Calculations on [V(C5H7O2)(H2O)4]²⁺ in aqueous solution (octahedral, triplet, ligand bound by 2 carbonyl O; ligand, in any protonation state: acetylacetonate) with ωB97M-V/SMD//B3LYP-D4 with no outer waters yield a WBO for the V–carbonyl O bond of the ligand of 0.55, a lowest V–OH2 Wiberg bond index of 0.32 and a highest WBI among the V–H2O bonds of 0.34.